First-principles data

[r²SCAN] ordered W0.25Mo0.75N (No. 186), +2% biaxial strain in the (0001) plane: atomic volume = 10.3 Å3/atom
[MACE-MPA-0 (machine-learned potential)] HfZr2N3 (P21/m): atomic volume = 12.0 Å3/atom
[r²SCAN] In4P2BiSb (R3m): atomic volume = 31.0 Å3/atom
[GGA-PBE] Ag3CuIn8 (No. 21), -1.6% uniaxial strain along [100]: atomic volume = 22.6 Å3/atom